* amorphous In-Ga oxide (In:Ga = 1:5), O atom (neighbours Ga at 1.78 Å (which has 5 O), Ga at 1.78 Å (4 O); 3.88 Å from the defect) at an O vacancy (charge 0; the missing O was bonded to 2 In and 2 Ga; nearest metals Ga at 1.0 Å, Ga at 2.2 Å, In at 2.2 Å, In at 2.8 Å and Ga at 3.2 Å): DFT-r2SCAN (remark: not checked against measurements; a learned potential made the glass; with the core hole its sign may differ) initial-state ΔBE(O 1s) vs. the O mean in the defect-free film -0.90 eV, initial-state O 1s core-level binding energy shift relative to the same atom in the defect-free structure -1.08 eV
* amorphous indium zinc oxide with an atomic In:Zn ratio of 2:1, O atom (bonded to 3 In and 1 Zn; 2.79 Å from the defect) at an O vacancy (charge +2; the missing O was bonded to 2 In and 2 Zn; nearest metals Zn at 2.0 Å, In at 2.2 Å, Zn at 2.3 Å, In at 2.4 Å and In at 3.6 Å): DFT-r2SCAN (remark: not checked against measurements; a learned potential made the glass; includes a lasting rearrangement of the glass; without the cell's charged background, about 0.2 eV higher per unit of positive charge; with the core hole its sign may differ) initial-state ΔBE(O 1s) vs. the O mean in the defect-free film 0.59 eV, initial-state O 1s core-level binding energy shift relative to the same atom in the defect-free structure 0.24 eV
* amorphous In-Ga oxide (In:Ga = 2:1), O atom (bonded to 3 In; 2.88 Å from the defect) at an O vacancy holding one H (charge -1; as H on metal; the missing O was bonded to 2 In and 1 Ga; nearest metals Ga at 1.8 Å, In at 2.0 Å, In at 2.4 Å, In at 3.4 Å and In at 3.5 Å): DFT-r2SCAN (remark: not checked against measurements; a learned potential made the glass; it may ionize in a larger cell; metals trap two of the electrons, and in HSE06 such forms are almost never as stable as charge +1; includes a lasting rearrangement of the glass; without the cell's charged background, about 0.2 eV higher per unit of positive charge; with the core hole its sign may differ) initial-state ΔBE(O 1s) vs. the O mean in the defect-free film -0.50 eV, initial-state O 1s core-level binding energy shift relative to the same atom in the defect-free structure 0.13 eV
* amorphous phase of In-Ga-Zn-O with 2:1:2 cation stoichiometry, O atom (bonded to 2 In and 1 Ga; 3.09 Å from the defect) at interstitial H (charge -1; as a hydroxyl; nearest metals Zn at 2.4 Å, In at 2.5 Å, Zn at 2.7 Å, In at 2.9 Å and In at 3.0 Å): DFT-r2SCAN (remark: not checked against measurements; a learned potential made the glass; it may ionize in a larger cell; metals trap two of the electrons, and in HSE06 such forms are almost never as stable as charge +1; without the cell's charged background, about 0.2 eV higher per unit of positive charge; with the core hole its sign may differ) initial-state ΔBE(O 1s) vs. the O mean in the defect-free film 0.29 eV, initial-state O 1s core-level binding energy shift relative to the same atom in the defect-free structure -0.23 eV
* amorphous In-Ga-Zn oxide (In:Ga:Zn = 1:3:2), O atom (bonded to 1 In, 1 Ga and 2 Zn; 3.50 Å from the defect) at an O vacancy with one H 3.9 Å away (charge -1; as H on metal; the missing O was bonded to 1 Ga and 3 Zn; the metals nearest to the vacant site are Ga at 1.6 Å, Zn at 1.6 Å, Ga at 2.0 Å, Ga at 3.2 Å and Ga at 3.3 Å): DFT-r2SCAN (remark: not checked against measurements; a learned potential made the glass; it may ionize in a larger cell; metals trap two of the electrons, and in HSE06 such forms are almost never as stable as charge +1; without the cell's charged background, about 0.2 eV higher per unit of positive charge; with the core hole its sign may differ) initial-state ΔBE(O 1s) vs. the O mean in the defect-free film -0.19 eV, initial-state O 1s core-level binding energy shift relative to the same atom in the defect-free structure -0.11 eV
* amorphous gallium zinc oxide with an atomic Ga:Zn ratio of 1:1, O atom (bonded to 2 Ga and 1 Zn; 3.69 Å from the defect) at an O vacancy (charge +2; the missing O was bonded to 2 Ga and 1 Zn; nearest metals Zn at 1.5 Å, Ga at 2.1 Å, Ga at 2.9 Å, Zn at 3.1 Å and Ga at 3.3 Å): DFT-r2SCAN (remark: not checked against measurements; a learned potential made the glass; includes a lasting rearrangement of the glass; without the cell's charged background, about 0.2 eV higher per unit of positive charge; with the core hole its sign may differ) initial-state ΔBE(O 1s) vs. the O mean in the defect-free film -0.08 eV, initial-state O 1s core-level binding energy shift relative to the same atom in the defect-free structure -0.32 eV
* amorphous In-Zn oxide (In:Zn = 1:5), O atom (bonded to 1 In and 3 Zn; 2.67 Å from the defect) at an O vacancy holding one H (charge -1; as H on metal; the missing O was bonded to 1 In and 3 Zn; nearest metals Zn at 1.7 Å, Zn at 1.9 Å, In at 2.1 Å, Zn at 2.6 Å and Zn at 2.9 Å): DFT-r2SCAN (remark: not checked against measurements; a learned potential made the glass; it may ionize in a larger cell; metals trap two of the electrons, and in HSE06 such forms are almost never as stable as charge +1; without the cell's charged background, about 0.2 eV higher per unit of positive charge; with the core hole its sign may differ) initial-state ΔBE(O 1s) vs. the O mean in the defect-free film -0.23 eV, initial-state O 1s core-level binding energy shift relative to the same atom in the defect-free structure -0.28 eV
* amorphous indium gallium oxide with an atomic In:Ga ratio of 1:2, O atom (bonded to 1 In and 2 Ga; 2.38 Å from the defect) at an O vacancy (charge +2; the missing O was bonded to 3 Ga; nearest metals Ga at 1.9 Å, Ga at 2.1 Å, Ga at 2.4 Å, Ga at 3.1 Å and In at 3.3 Å): DFT-r2SCAN (remark: not checked against measurements; a learned potential made the glass; without the cell's charged background, about 0.2 eV higher per unit of positive charge; with the core hole its sign may differ) initial-state ΔBE(O 1s) vs. the O mean in the defect-free film -0.48 eV, initial-state O 1s core-level binding energy shift relative to the same atom in the defect-free structure 0.18 eV
* amorphous gallium zinc oxide with an atomic Ga:Zn ratio of 1:5, O atom (bonded to 2 Ga and 2 Zn; to 2 Ga and 1 Zn without the defect; 2.33 Å from the defect) at an O vacancy holding one H (charge +1; as H on metal; the missing O was bonded to 1 Ga and 3 Zn; nearest metals Ga at 1.8 Å, Zn at 2.0 Å, Zn at 2.5 Å, Zn at 2.7 Å and Ga at 3.2 Å): DFT-r2SCAN (remark: not checked against measurements; a learned potential made the glass; without the cell's charged background, about 0.2 eV higher per unit of positive charge; with the core hole its sign may differ) initial-state ΔBE(O 1s) vs. the O mean in the defect-free film 0.24 eV, initial-state O 1s core-level binding energy shift relative to the same atom in the defect-free structure 0.34 eV
* amorphous phase of In-Ga-Zn-O with 2:3:1 cation stoichiometry, O atom (bonded to 3 In and 1 Zn; 2.81 Å from the defect) at an O vacancy (charge +2; the missing O was bonded to 2 In, 1 Ga and 1 Zn; nearest metals In at 2.1 Å, Ga at 2.2 Å, In at 2.3 Å, Zn at 2.6 Å and In at 3.2 Å): DFT-r2SCAN (remark: not checked against measurements; a learned potential made the glass; without the cell's charged background, about 0.2 eV higher per unit of positive charge; with the core hole its sign may differ) initial-state ΔBE(O 1s) vs. the O mean in the defect-free film -0.22 eV, initial-state O 1s core-level binding energy shift relative to the same atom in the defect-free structure 0.04 eV
* amorphous phase of In-Ga-Zn-O with 1:3:6 cation stoichiometry, O atom (bonded to 1 Ga and 2 Zn; 3.99 Å from the defect) at an O vacancy holding two H (charge 0; as two H on metals; the missing O was bonded to 1 Ga and 3 Zn; nearest metals Ga at 1.6 Å, Zn at 2.1 Å, Zn at 2.2 Å, Zn at 2.7 Å and Zn at 3.4 Å): DFT-r2SCAN (remark: not checked against measurements; a learned potential made the glass; with the core hole its sign may differ) initial-state ΔBE(O 1s) vs. the O mean in the defect-free film -0.19 eV, initial-state O 1s core-level binding energy shift relative to the same atom in the defect-free structure -0.05 eV
* amorphous Ga-Zn oxide (Ga:Zn = 5:1), O atom (bonded to 3 Ga; 3.81 Å from the defect) at an O vacancy holding one H (charge -1; as H on metal; the missing O was bonded to 3 Ga; nearest metals Ga at 1.6 Å, Ga at 2.1 Å, Ga at 2.2 Å, Zn at 3.2 Å and Ga at 3.6 Å): DFT-r2SCAN (remark: not checked against measurements; a learned potential made the glass; metals trap two of the electrons; without the cell's charged background, about 0.2 eV higher per unit of positive charge; with the core hole its sign may differ) initial-state ΔBE(O 1s) vs. the O mean in the defect-free film 0.22 eV, initial-state O 1s core-level binding energy shift relative to the same atom in the defect-free structure 0.34 eV
* amorphous indium zinc oxide with an atomic In:Zn ratio of 1:2, O atom (bonded to 2 In and 2 Zn; 3.77 Å from the defect) at an O vacancy (charge +2; the missing O was bonded to 5 Zn; nearest metals Zn at 2.0 Å, Zn at 2.1 Å, Zn at 2.1 Å, Zn at 2.5 Å and Zn at 2.5 Å): DFT-r2SCAN (remark: not checked against measurements; a learned potential made the glass; includes a lasting rearrangement of the glass; without the cell's charged background, about 0.2 eV higher per unit of positive charge; with the core hole its sign may differ) initial-state ΔBE(O 1s) vs. the O mean in the defect-free film -0.16 eV, initial-state O 1s core-level binding energy shift relative to the same atom in the defect-free structure 0.17 eV
* amorphous phase of In-Ga-Zn-O with 3:1:1 cation stoichiometry, O atom (bonded to 3 In and 1 Zn; 3.88 Å from the defect) at an O vacancy (charge +2; the missing O was bonded to 4 In; nearest metals In at 2.2 Å, In at 2.4 Å, In at 2.5 Å, In at 2.8 Å and Zn at 3.3 Å): DFT-r2SCAN (remark: not checked against measurements; a learned potential made the glass; includes a lasting rearrangement of the glass; without the cell's charged background, about 0.2 eV higher per unit of positive charge; with the core hole its sign may differ) initial-state ΔBE(O 1s) vs. the O mean in the defect-free film 0.17 eV, initial-state O 1s core-level binding energy shift relative to the same atom in the defect-free structure 0.22 eV
* amorphous In-Ga-Zn oxide (In:Ga:Zn = 1:4:1), O atom (bonded to 2 In and 2 Ga; 2.76 Å from the defect) at an O vacancy holding one H (charge +1; as H on metal; the missing O was bonded to 1 In and 3 Ga; nearest metals Ga at 1.9 Å, Ga at 2.1 Å, Ga at 2.5 Å, In at 2.5 Å and Ga at 3.2 Å): DFT-r2SCAN (remark: not checked against measurements; a learned potential made the glass; without the cell's charged background, about 0.2 eV higher per unit of positive charge; with the core hole its sign may differ) initial-state ΔBE(O 1s) vs. the O mean in the defect-free film -0.09 eV, initial-state O 1s core-level binding energy shift relative to the same atom in the defect-free structure 0.28 eV
* amorphous phase of In-Ga-Zn-O with 2:1:3 cation stoichiometry, O atom (bonded to 3 In; 3.60 Å from the defect) at an O vacancy holding two H (charge +2; as one H on metal and a hydroxyl; the missing O was bonded to 1 Ga and 3 Zn; nearest metals Zn at 1.9 Å, Zn at 2.0 Å, Zn at 2.3 Å, Ga at 3.1 Å and Zn at 3.4 Å): DFT-r2SCAN (remark: not checked against measurements; a learned potential made the glass; without the cell's charged background, about 0.2 eV higher per unit of positive charge; with the core hole its sign may differ) initial-state ΔBE(O 1s) vs. the O mean in the defect-free film -0.06 eV, initial-state O 1s core-level binding energy shift relative to the same atom in the defect-free structure 0.33 eV